First-principles data

With r²SCAN+rVV10, we obtain for Sn2Na3Cl7 (P1, no. 1) a lowest optical phonon frequency at Γ of 49 cm-1, a maximum zone-center phonon frequency with LO-TO splitting of 266 cm-1 and an average frequency of the IR-active modes of 95 cm-1.
With r²SCAN+rVV10, we obtain for Li4NaI5 (Cmc21, no. 36) a lowest optical phonon frequency at Γ of 9 cm-1 and a maximum zone-center phonon frequency with LO-TO splitting of 334 cm-1.
With r²SCAN+rVV10, we obtain for Al2SeS4 (I4/m, no. 87) a lowest optical phonon frequency at Γ of 115 cm-1 and a maximum zone-center phonon frequency with LO-TO splitting of 512 cm-1.
Calculations on Ca(ClO2)2 (Ccce) with r²SCAN+rVV10 yield a lowest optical phonon frequency at Γ of 125 cm-1 and a maximum zone-center phonon frequency with LO-TO splitting of 891 cm-1.
With r²SCAN+rVV10, we obtain for TaCsF6 (R-3, no. 148) a lowest optical phonon frequency at Γ of 74 cm-1 and a maximum zone-center phonon frequency with LO-TO splitting of 686 cm-1.
With r²SCAN+rVV10, we obtain for AuCsSe3 (C2/c, no. 15) a lowest optical phonon frequency at Γ of 18 cm-1 and a maximum zone-center phonon frequency with LO-TO splitting of 238 cm-1.
With r²SCAN+rVV10, we obtain for BiLiCl4 (P2/c, no. 13) a lowest optical phonon frequency at Γ of 46 cm-1, a maximum zone-center phonon frequency with LO-TO splitting of 316 cm-1 and an average frequency of the IR-active modes of 112 cm-1.
With r²SCAN+rVV10, we obtain for ZnCl2 (P3121, no. 152) a lowest optical phonon frequency at Γ of 52 cm-1, a maximum zone-center phonon frequency with LO-TO splitting of 340 cm-1 and an average frequency of the IR-active modes of 116 cm-1.
With r2SCAN, we obtain for rock-salt ZrP a lowest optical phonon frequency at Γ of 310 cm-1 and a highest Γ-point phonon frequency without LO–TO splitting of 310 cm-1.
Calculations on Zn2Br7Cl (C2/c, no. 15) with r²SCAN+rVV10 yield a lowest optical phonon frequency at Γ of 4 cm-1 and a maximum zone-center phonon frequency with LO-TO splitting of 311 cm-1.
With r²SCAN+rVV10, we obtain for BeP2O6 (C2/m) a lowest optical phonon frequency at Γ of 56 cm-1 and a maximum zone-center phonon frequency with LO-TO splitting of 1367 cm-1.
With r²SCAN+rVV10, we obtain for Na2BiCuBr6 (R3) a lowest optical phonon frequency at Γ of 40 cm-1 and a maximum zone-center phonon frequency with LO-TO splitting of 206 cm-1.
Calculations on Hf2Sc3KCs2S10 (Cm, no. 8) with r²SCAN+rVV10 yield a lowest optical phonon frequency at Γ of 44 cm-1 and a maximum zone-center phonon frequency with LO-TO splitting of 370 cm-1.
Calculations on HgCs6Se4 (P63mc, no. 186) with r²SCAN+rVV10 yield a lowest optical phonon frequency at Γ of 30 cm-1, a maximum zone-center phonon frequency with LO-TO splitting of 149 cm-1 and an average frequency of the IR-active modes of 85 cm-1.
With r²SCAN+D4, we obtain for Bi2TeO6 (P21/c, no. 14) a lowest optical phonon frequency at Γ of 33 cm-1, a maximum zone-center phonon frequency with LO-TO splitting of 797 cm-1 and a smallest principal static dielectric constant of 21.82.
Calculations on rhombohedral GaLaO3 (R-3c, no. 167) with r2SCAN yield a lowest optical phonon frequency at Γ of 36 cm-1 and a highest Γ-point phonon frequency without LO–TO splitting of 719 cm-1.
Calculations on IrI3 (C2/m) with r²SCAN+rVV10 yield a lowest optical phonon frequency at Γ of 60 cm-1 and a maximum zone-center phonon frequency with LO-TO splitting of 184 cm-1.
With r²SCAN+rVV10, we obtain for CuYBaSe3 (Cmcm, no. 63) a lowest optical phonon frequency at Γ of 51 cm-1 and a maximum zone-center phonon frequency with LO-TO splitting of 243 cm-1.
With r²SCAN+rVV10, we obtain for NiGe2Se4 (P2/m, no. 10) a lowest optical phonon frequency at Γ of 39 cm-1 and a maximum zone-center phonon frequency with LO-TO splitting of 321 cm-1.
With r²SCAN+rVV10, we obtain for CuAgLu2Te4 (P2/m, no. 10) a lowest optical phonon frequency at Γ of 22 cm-1 and a highest phonon frequency of 171 cm-1.
Calculations on K2TeS2 (Imm2, no. 44) with r²SCAN+rVV10 yield a lowest optical phonon frequency at Γ of 71 cm-1 and a maximum zone-center phonon frequency with LO-TO splitting of 322 cm-1.
Calculations on ScNaS2 (R3m, no. 160) with r²SCAN+rVV10 yield a lowest optical phonon frequency at Γ of 130 cm-1 and a maximum zone-center phonon frequency with LO-TO splitting of 394 cm-1.
With r²SCAN+rVV10, we obtain for rhombohedral Zn3B7O13Cl boracite a lowest optical phonon frequency at Γ of 89 cm-1 and a maximum zone-center phonon frequency with LO-TO splitting of 1418 cm-1.
Calculations on SrIBr (Pnma, no. 62) with r²SCAN+rVV10 yield a lowest optical phonon frequency at Γ of 55 cm-1, a maximum zone-center phonon frequency with LO-TO splitting of 170 cm-1 and an average frequency of the IR-active modes of 93 cm-1.
With r²SCAN+rVV10, we obtain for KAlF4 (P4/mbm) a lowest optical phonon frequency at Γ of -46 cm-1 and a maximum zone-center phonon frequency with LO-TO splitting of 774 cm-1.
Calculations on NaScS2O8 (P3, no. 143) with r²SCAN+rVV10 yield a lowest optical phonon frequency at Γ of 63 cm-1 and a maximum zone-center phonon frequency with LO-TO splitting of 1360 cm-1.
Calculations on GaAuCl4 (Cmcm, no. 63) with r²SCAN+rVV10 yield a lowest optical phonon frequency at Γ of -44 cm-1 and a maximum zone-center phonon frequency with LO-TO splitting of 434 cm-1.
Calculations on TiO2 (Pmmn, no. 59) with r²SCAN+D4 yield a lowest optical phonon frequency at Γ of 102 cm-1, a maximum zone-center phonon frequency with LO-TO splitting of 923 cm-1 and a smallest principal static dielectric constant of 6.13.
With r²SCAN+rVV10, we obtain for Pa3NaO8 (I4/mmm, no. 139) a lowest optical phonon frequency at Γ of 118 cm-1 and a maximum zone-center phonon frequency with LO-TO splitting of 675 cm-1.
Calculations on Li3Br3Cl2O4 (P2, no. 3) with r²SCAN+rVV10 yield a lowest optical phonon frequency at Γ of 34 cm-1 and a maximum zone-center phonon frequency with LO-TO splitting of 857 cm-1.
With r²SCAN+rVV10, we obtain for LiB3O5 (I-42d) a lowest optical phonon frequency at Γ of 87 cm-1 and a maximum zone-center phonon frequency with LO-TO splitting of 1501 cm-1.
Calculations on Ni2CaAs2 (I4/mmm, no. 139) with r2SCAN yield a lowest optical phonon frequency at Γ of 34 cm-1 and a highest Γ-point phonon frequency without LO–TO splitting of 241 cm-1.